Calculated properties

gas-phase reaction InMe2(NHEt) → InMe2 + NHEt by a collision-limit estimate on CCSD(T)//PBE0-D3(BJ) (remark: not checked against measurements) → log10 of the upper limit to the high-pressure-limit rate constant (s⁻¹) at 200 °C -13.6, log10 of the upper limit to the high-pressure-limit rate constant (s⁻¹) at 300 °C -7.8, log10 of the upper limit to the high-pressure-limit rate constant (s⁻¹) at 400 °C -3.8
aluminum (Al) in Fm-3m, interstitial H paired with Si substituting for Al, supercell of 108 sites, pair distance 4.36 Å, 1 shared host neighbour, H with 4 neighbouring Al by RPBE on rescaled r2SCAN geometries (remark: not checked against measurements; takes r2SCAN's k-mesh correction, which is too large for this functional) → binding energy (positive for attraction) 0.003 eV
H<sub>3</sub>PO<sub>4</sub>-promoted Si–N hydrolysis of the silicon nitride model cluster Si(NH<sub>2</sub>)<sub>2</sub>(OH)-NHSiH<sub>3</sub> in water, 3 additional explicit H₂O, etchant at 1 mol L⁻¹, associative reaction path by r2SCAN-D4/SMD//B3LYP-D4 (remark: this method missed its lab check) → fourth transition-state free energy with respect to infinitely separated reactants (hydrogen transfer, 25 °C) -45.0 kJ mol⁻¹, ΔG of adduct intermediate IM4 with respect to the separate reactants at 25 °C -57.3 kJ mol⁻¹, Gibbs energy at 25 °C of the fifth transition state, in which the silicon–oxygen bond breaks, measured from the separate reactants -23.3 kJ mol⁻¹, G<sub>rel</sub> of the 5th intermediate (adduct, T = 25 °C, referenced to separated reactants) -60.5 kJ mol⁻¹, free-energy change for forming the sixth intermediate (adduct) from the separated reactants at 25 °C -29.2 kJ mol⁻¹, ΔG(INT7) vs. separated reactants (adduct, 25 °C) -43.2 kJ mol⁻¹
neutral Ti atom interacting with a neutral Te atom in vacuum, energies in the center-of-mass system, classical scattering by the repulsive branch of the lowest state identified by scalar-relativistic r2SCAN (remark: not checked against measurements) → cross section for momentum transfer at an energy of 100 eV 4.75 Å², cross section for momentum transfer at an energy of 300 eV 2.88 Å², cross section for momentum transfer at an energy of 1000 eV 1.47 Å², cross section for momentum transfer at an energy of 3000 eV 0.749 Å²
HBr on Ru(0001) with every fcc hollow filled by H, undissociated, 0.99 molecules/nm² by vdW-DF2 (remark: not checked against measurements) → adsorption energy E<sub>ads</sub> (negative = exothermic) -0.17 eV
bare Rh(111), reaction aniline → NHPh* + H* (by N-H scission), 0.99 nm² cell, gas at 10 Pa by transition-state theory on rev-vdW-DF2//r2SCAN+rVV10 (remark: this method missed its lab check on sticking probabilities; its electronic state is in doubt; r2SCAN+rVV10's magnetism here may be an artefact) → Arrhenius E<sub>a</sub> of the reaction from the adsorbed state at 250 °C 0.89 eV, common logarithm of the forward reaction rate coefficient (per second, from the adsorbed state) at 250 °C 5.1, decadic logarithm of the reverse reaction rate constant, k in s⁻¹, at 250 °C 6.3, log10 of the reaction probability at 250 °C 0.0
a stack of α-In2Se3-type In2S3 (fourfold side down), α-In2Se3-type In2S3 (fourfold side up) and α-In2Se3-type In2S3 (fourfold side down) (bottom to top) in AbBcA BaCcB CaAbC stacking, sites lettered from the bottom, anions in capitals by r2SCAN+rVV10 (remark: not checked against measurements) → vdW gap d<sub>vdW</sub> between layers 1 and 2 from the bottom (atomic plane to atomic plane) 2.985 angstrom, vdW gap d<sub>vdW</sub> between layers 2 and 3 from the bottom (atomic plane to atomic plane) 3.021 angstrom
amorphous indium gallium zinc oxide with an atomic ratio of In:Ga:Zn = 1:1:4, O atom (bonded to 1 Ga and 3 Zn; 2.71 Å from the defect) at interstitial H (charge -1; as a hydroxyl; nearest metals Zn at 2.5 Å, In at 2.5 Å, Zn at 2.6 Å, Zn at 2.6 Å and In at 2.7 Å) by LAK on r2SCAN geometries (remark: such values missed their lab check; a learned potential made the glass; it may ionize in a larger cell; metals trap two of the electrons, and in HSE06 such forms are almost never as stable as charge +1; includes a lasting rearrangement of the glass) → ¹⁷O C_Q 2.12 MHz